We ran r2SCAN+rVV10//PBE0-D3(BJ) on the gas-phase reaction Al(iPr-amd)Cl2 → Al(iPr-amd)Cl + Cl (iPr-amd: N,N'-diisopropylacetamidinate) (remark: not checked against measurements) and found that its reaction enthalpy Δ_rH at T = 298 K is 513.1 kJ mol⁻¹.

We ran ωB97M(2)//PBE0-D3(BJ) on the gas-phase reaction PH2(OEt) → PH2(OH) + C2H4 (remark: not checked against measurements) and found that its reaction enthalpy ΔH_r at T = 298 K is 74.4 kJ mol⁻¹.

When the gas-phase reaction CH3C(O)OH + Si(OH)3(Si(OH)3) → SiH(OH)3 + Si(OH)3(OC(O)(CH3)) (second reactant: a molecular model of an oxygen vacancy, which is an Si-Si bond; surface modeled: silica) is calculated with PBE0-D3(BJ)//ωB97X-D3(BJ) (remark: not checked against measurements), the enthalpy change of the reaction at 298 K is -118.5 kJ mol⁻¹.

When the gas-phase oxidative addition CoCp(CO) + HCl → CoHCpCl(CO) is calculated with r2SCAN-D4//ωB97X-D3(BJ) (remark: the same calculation in ωB97M-V missed its lab check on transition metals' reaction enthalpies; a species has a lower, rearranged form), the enthalpy change of the reaction at 298 K is -95.0 kJ mol⁻¹.